Simulation summary

When an O atom (bonded to 2 Mo at 1.97 to 2.08 Å and 1 La at 2.21 Å; bonded to the added La; 1.3 Å outside the electrode's outer plane) at La on Mo's site (1.6 Å into the amorphous SiO2 from the electrode's outer plane) in a stack of Mo(110)/amorphous SiO2/Mo(110) with an excess of 1.8 O atoms nm⁻² is calculated with LAK ΔSCF on r²SCAN geometries (remark: atoms' shifts narrowly missed their lab check; one small model of the interface; the stack has a lower, rebuilt form; includes a wider rearrangement of the stack; atoms move off their sites), the defect-induced shift in the O 1s binding energy of the same atom is -0.09 eV. When an O atom (bonded to 1 H at 0.97 Å and 2 Hf at 2.03 to 2.18 Å; bonded to the added H; 0.1 Å into the monoclinic HfO2 from the interface) at an O vacancy with added 2 H (charge +4; 0.5 Å into the amorphous SiO2 from the interface) in a stack of monoclinic HfO2(001) on amorphous SiO2 is calculated with HSE06 ΔSCF (remark: atoms' shifts narrowly missed their lab check; one small model of the interface; atoms move off their sites; the passivant doesn't stay bonded at the defect), the EB(O 1s) − mean EB(O 1s, interior of defect-free monoclinic HfO2) is 2.97 eV.